Simulation summary

| Compound | System | Method | Remark | Infrared intensity (per cell, field normal to the surface) [km/mol] |
|---|---|---|---|---|
| Q³ α-cristobalite SiO$_2$(101) surface (4.9 SiOH nm⁻²) | band of the bend of HfH bonded to two Cl and two O (mixed with the motion of the slab's own bonds; Si-O stretch of OH bonded to Hf and Si; one mode per cell) at the reacting site after the step O-HfCl3* + H2 → O-HfHCl2* + HCl (earlier: HfCl4 binds at O-H and loses Cl as HCl), 1.6 nm² per periodic cell | r²SCAN+rVV10 | not checked against measurements; the product may have lower forms; less sure, as it couples to atoms that were held | 110 |